extra H atom placed interstitially in amorphous In-Ga-Sn-Zn oxide with In:Ga:Sn:Zn = 2:1:1:2, 145-atom sample no. 1; HSE06 (relaxed in HSE06) (remark: a learned potential made the glass; not checked against measurements; the RPA puts such levels lower in energy); energy below the CB edge at which the formation energies of the most stable +1 site and the most stable -1 site cross (hydride only for charge -1): -1.18 eV; E_CBM − ε(+1/-1), each charge state in its own ground-state site: -0.84 eV
substitutional F on the O site in amorphous Ga-Zn-O (Ga:Zn = 5:1), at an O site originally bonded to Ga at 1.79 Å, Ga at 1.88 Å, Ga at 1.91 Å; DFT (r2SCAN) (remark: a learned potential made the glass; not checked against measurements; one site in one model; one of its charges may have a lower form; it settled at another place or with other bonds); transition level ε(+/-) measured down from the CBM: 0.17 eV
alpha-tin monoxide, Mg interstitial; hybrid DFT (HSE06) (remark: an unsure finite-size correction; a lower state may be missing; a less sure level; a charge may not be stable; this method missed its lab check); transition level ε(2+/+) measured down from the CBM: 0.10 eV; transition level ε(+/0) measured down from the CBM: 0.03 eV
interstitial hydrogen in amorphous indium tin oxide (In:Sn = 9:1), 153-atom sample no. 2; DD-PBE0 (remark: a learned potential made the glass; not checked against measurements); energy below the CB edge at which the formation energies of the most stable +1 site and the most stable -1 site cross (hydride only for charge -1): -1.12 eV; E_CBM − ε(+1/-1), each charge state in its own ground-state site: -0.86 eV
O_i defect in amorphous In-Ga-Zn oxide, cation ratio In:Ga:Zn = 1:2:1, at a site where it rests at charge 0 as a peroxide ion, with O bonded to Ga at 1.93 Å, Zn at 1.99 Å, and O bonded to Ga at 1.84 Å; DFT (r2SCAN) (remark: a learned potential made the glass; not checked against measurements, and a related check on crystals missed; a single hole may be bound too weakly; one site in one model); transition level ε(0/-) measured down from the CBM: 0.87 eV; transition level ε(-/2-) measured down from the CBM: 1.17 eV; transition level ε(0/-) measured from the VBM: 0.84 eV; transition level ε(-/2-) measured from the VBM: 0.55 eV
interstitial hydrogen in amorphous indium magnesium oxide (In:Mg = 5:1), mean over samples; DFT (r2SCAN) (remark: a learned potential made the glass; not checked against measurements; the RPA puts such levels lower in energy); energy below the CB edge at which the formation energies of the most stable +1 site and the most stable -1 site cross (hydride only for charge -1): -1.37 eV
2H-MoS2 in P63/mmc, Cr on Mo's site; hybrid DFT (HSE06) (remark: less sure for a partly filled d or f shell; this method missed its lab check); transition level ε(0/-) measured down from the CBM: 0.51 eV
substitutional nitrogen impurity (N_O) in amorphous In-Ga-Zn-O of composition In:Ga:Zn = 2:2:1, at an O site originally bonded to Ga at 1.85 Å, Ga at 1.86 Å, In at 2.25 Å; DFT (r2SCAN) (remark: a learned potential made the glass; not checked against measurements, and a related check on crystals missed; the RPA puts such levels lower in energy; one site in one model; includes a lasting rearrangement of the glass); transition level ε(+/-) measured down from the CBM: 0.34 eV
H_i defect in amorphous In-Hf-Zn oxide, cation ratio In:Hf:Zn = 3:1:2, mean over samples; HSE06 (relaxed in HSE06) (remark: a learned potential made the glass; not checked against measurements; the RPA puts such levels lower in energy; some of its traps are shallow in r2SCAN, and may ionise in a larger cell); E_CBM − ε(+1/-1), each charge state in its own ground-state site: -0.27 eV
h-BN (monolayer, free-standing), defect: Ru_N; r²SCAN+rVV10+SOC (remark: the conduction band edge is a weakly bound state; such values missed their lab check); transition level ε(+/0) measured down from the CBM: 4.90 eV; transition level ε(0/-) measured down from the CBM: 2.00 eV
interstitial O in amorphous In-Zn oxide (In:Zn = 5:1), at a site where it rests at charge 0 as a peroxide ion, with O bonded to Zn at 2.02 Å, Zn at 2.04 Å, In at 2.26 Å, and O bonded to In at 2.14 Å, In at 2.15 Å; hybrid DFT (HSE06) (remark: a learned potential made the glass; not checked against measurements, and a related check on crystals missed; a single hole may be bound too weakly; one site in one model; includes a lasting rearrangement of the glass); transition level ε(0/-) measured down from the CBM: 0.75 eV; transition level ε(-/2-) measured down from the CBM: 0.29 eV; transition level ε(0/-) measured from the VBM: 1.15 eV; transition level ε(-/2-) measured from the VBM: 1.62 eV
CuAu-ordered GaAlAs₂, Ga-site Sn, an ordered alloy; DD-RSH-CAM (remark: not converged with the cell's size; a lower state may be missing; a charge may not be stable; this method missed its lab check); transition level ε(+/0) measured down from the CBM: 0.10 eV; transition level ε(0/-) measured down from the CBM: 0.01 eV